{"formula": "In₂O₃ in the amorphous state", "case": "In atom (bonded to 5 O; 3.20 Å from the defect) (the lower in coupling of 2 such) at interstitial H (charge -1; as H on metal; nearest metals In at 1.8 Å, In at 2.0 Å, In at 3.1 Å, In at 3.2 Å and In at 3.2 Å)", "xc": "HSE06 on r2SCAN geometries", "remark": "such values missed their lab check, which had only other elements; a learned potential made the glass; usually not the lowest form at this charge; the sign means little, as η is near 1", "¹¹⁵In quadrupole coupling C_Q (eQV_zz/h) [MHz]": -244}
{"formula": "amorphous indium-zinc oxide (5:1 In:Zn)", "case": "In atom (bonded to 5 O; to 6 O without the defect; 2.55 Å from the defect) at an O vacancy holding one H (charge +1; as H on metal; the missing O was bonded to 2 In and 1 Zn; nearest metals Zn at 1.9 Å, In at 2.2 Å, In at 2.6 Å, Zn at 2.7 Å and In at 3.3 Å)", "xc": "LAK on r2SCAN geometries", "remark": "such values missed their lab check, which had only other elements; a learned potential made the glass; includes a lasting rearrangement of the glass", "¹¹⁵In quadrupole coupling C_Q (eQV_zz/h) [MHz]": -234}